When the nickel platinum boride Ni₅PtB₆ [Cm] is calculated with r²SCAN+rVV10, the calculated E_gap is 0.00 eV.
We ran DFT-PBEsol on NbW₂Mo₉ intermetallic [Immm] (-0.75% biaxial strain in the (010) plane) and found that its calculated E_gap is 0.00 eV.
When the magnesium tin selenide Mg₂SnSe₄ [I4̄2m] (on the lattice of Mg2GeSe4) is calculated with DFT-PBEsol, the calculated E_gap is 1.54 eV.
When PdPtGe2 [Pmn21] is calculated with HSE12s, the calculated E_gap is 0.00 eV.
We ran rev-vdW-DF2 on Cs₃Ag₂Cl₂Br₃ [I4/mmm] (+1% uniaxial strain along [110]) and found that its calculated E_gap is 2.03 eV.
When the titanium platinum phosphide TiPt₅P [P4/mmm] is calculated with vdW-DF-C09, the calculated E_gap is 0.00 eV.
When Pb₂HgSe₂Te [P3̄m1] is calculated with DFT-HSE06, the calculated E_gap is 0.47 eV.
When the silver cadmium iodide AgCdI₃ [C2/m] is calculated with DD-RSH-CAM, the calculated E_gap is 3.56 eV.